First-principles data

hexagonal Na₂CdSn (space group P6₃/mmc), r²SCAN geometry
functional: hybrid DFT (HSE06)
remark: its Fermi surface is small, so slight doping could change this greatly
G/A (ballistic) across (0001): 0.00704 ×10¹⁵ S/m²
G/A (ballistic) across (10-10): 0.0189 ×10¹⁵ S/m²
G/A (ballistic) across (11-20): 0.0189 ×10¹⁵ S/m²
G/A (ballistic) across (10-11): 0.0178 ×10¹⁵ S/m²

Mg5Tl2 (space group Ibam), r2SCAN structure, axes c < a < b
functional: LAK
G/A (ballistic) across (001): 0.468 ×10¹⁵ S/m²
G/A (ballistic) across (100): 0.440 ×10¹⁵ S/m²
G/A (ballistic) across (010): 0.476 ×10¹⁵ S/m²
G/A (ballistic) across (110): 0.465 ×10¹⁵ S/m²
G/A (ballistic) across (101): 0.474 ×10¹⁵ S/m²
G/A (ballistic) across (011): 0.469 ×10¹⁵ S/m²

CsCl-type NiBe, r²SCAN geometry
functional: hybrid DFT (HSE06)
remark: the lattice has imaginary phonons at 295 K in one or more functionals
G/A (ballistic) across (001): 0.881 ×10¹⁵ S/m²
G/A (ballistic) across (110): 0.814 ×10¹⁵ S/m²
G/A (ballistic) across (111): 0.821 ×10¹⁵ S/m²

Li5Ni3N3 (space group P-62m), r2SCAN structure
functional: DFT-PBEsol
G/A (ballistic) across (0001): 1.28 ×10¹⁵ S/m²
G/A (ballistic) across (10-10): 0.121 ×10¹⁵ S/m²
G/A (ballistic) across (11-20): 0.127 ×10¹⁵ S/m²
G/A (ballistic) across (10-11): 1.09 ×10¹⁵ S/m²

PtBi2 (space group Pbca), r2SCAN structure, axes a < b < c
functional: LAK
remark: without dispersion, so weakly bound layers or chains may lie too far apart
G/A (ballistic) across (001): 0.170 ×10¹⁵ S/m²
G/A (ballistic) across (100): 0.162 ×10¹⁵ S/m²
G/A (ballistic) across (010): 0.170 ×10¹⁵ S/m²
G/A (ballistic) across (110): 0.161 ×10¹⁵ S/m²
G/A (ballistic) across (101): 0.167 ×10¹⁵ S/m²
G/A (ballistic) across (011): 0.175 ×10¹⁵ S/m²

tetragonal LaOs₂Si₂ (space group I4/mmm)
functional: r²SCAN + spin-orbit coupling
remark: not checked against measurements
G/A (ballistic) across (001): 0.603 ×10¹⁵ S/m²
G/A (ballistic) across (100): 0.381 ×10¹⁵ S/m²
G/A (ballistic) across (110): 0.387 ×10¹⁵ S/m²
G/A (ballistic) across (101): 0.424 ×10¹⁵ S/m²
G/A (ballistic) across (111): 0.390 ×10¹⁵ S/m²
ballistic conductance per area, mean over all planes: 0.461 ×10¹⁵ S/m²

SnNb3S6 (space group P63/mcm), r2SCAN structure
functional: hybrid DFT (HSE06)
G/A (ballistic) across (0001): 0.0425 ×10¹⁵ S/m²
G/A (ballistic) across (10-10): 0.249 ×10¹⁵ S/m²
G/A (ballistic) across (11-20): 0.249 ×10¹⁵ S/m²
G/A (ballistic) across (10-11): 0.235 ×10¹⁵ S/m²

orthorhombic Nb₂B₃ (space group Cmcm), r2SCAN cell and atomic positions, with b > a > c
functional: hybrid DFT (HSE06)
G/A (ballistic) across (111): 0.724 ×10¹⁵ S/m²

Lu5Ge3 (space group P63/mcm), r2SCAN structure
functional: hybrid DFT (HSE06)
G/A (ballistic) across (0001): 0.227 ×10¹⁵ S/m²
G/A (ballistic) across (10-10): 0.177 ×10¹⁵ S/m²
G/A (ballistic) across (11-20): 0.179 ×10¹⁵ S/m²
G/A (ballistic) across (10-11): 0.213 ×10¹⁵ S/m²

TaNiP2 (space group Pnma), r2SCAN structure, axes b < a < c
functional: DFT-PBEsol
G/A (ballistic) across (001): 0.243 ×10¹⁵ S/m²
G/A (ballistic) across (100): 0.329 ×10¹⁵ S/m²
G/A (ballistic) across (010): 0.309 ×10¹⁵ S/m²
G/A (ballistic) across (110): 0.317 ×10¹⁵ S/m²
G/A (ballistic) across (101): 0.322 ×10¹⁵ S/m²
G/A (ballistic) across (011): 0.305 ×10¹⁵ S/m²

hexagonal CaGa₂ (space group P6₃/mmc), r²SCAN geometry
functional: r²SCAN + spin-orbit coupling
G/A (ballistic) across (0001): 0.0642 ×10¹⁵ S/m²
G/A (ballistic) across (10-10): 0.100 ×10¹⁵ S/m²
G/A (ballistic) across (11-20): 0.101 ×10¹⁵ S/m²
G/A (ballistic) across (10-11): 0.0935 ×10¹⁵ S/m²

orthorhombic ScRhGe (space group Pnma), r2SCAN-relaxed structure, b < a < c
functional: r²SCAN + spin-orbit coupling
G/A (ballistic) across (111): 0.297 ×10¹⁵ S/m²

orthorhombic Ca₂Cu (space group Pnma), r2SCAN-relaxed structure, b < a < c
functional: hybrid DFT (HSE06)
remark: without dispersion, so weakly bound layers or chains may lie too far apart
G/A (ballistic) across (001): 0.374 ×10¹⁵ S/m²
G/A (ballistic) across (100): 0.395 ×10¹⁵ S/m²
G/A (ballistic) across (010): 0.416 ×10¹⁵ S/m²
G/A (ballistic) across (110): 0.425 ×10¹⁵ S/m²
G/A (ballistic) across (101): 0.383 ×10¹⁵ S/m²
G/A (ballistic) across (011): 0.430 ×10¹⁵ S/m²

cubic Pd₃In (space group Pm-3m)
functional: DFT-PBEsol
remark: not checked against measurements
G/A (ballistic) across (001): 0.771 ×10¹⁵ S/m²
G/A (ballistic) across (110): 0.796 ×10¹⁵ S/m²
G/A (ballistic) across (111): 0.801 ×10¹⁵ S/m²
ballistic conductance per area, mean over all planes: 0.788 ×10¹⁵ S/m²

orthorhombic Hf₃Ni₂Si₃ (space group Cmcm), relaxed using the r2SCAN functional, a the shortest axis and c the longest
functional: hybrid DFT (HSE06)
G/A (ballistic) across (111): 0.342 ×10¹⁵ S/m²

L12 ScIr3 (space group Pm-3m)
functional: DFT-PBEsol
remark: not checked against measurements
G/A (ballistic) across (001): 1.24 ×10¹⁵ S/m²
G/A (ballistic) across (110): 1.24 ×10¹⁵ S/m²
G/A (ballistic) across (111): 1.24 ×10¹⁵ S/m²
ballistic conductance per area, mean over all planes: 1.25 ×10¹⁵ S/m²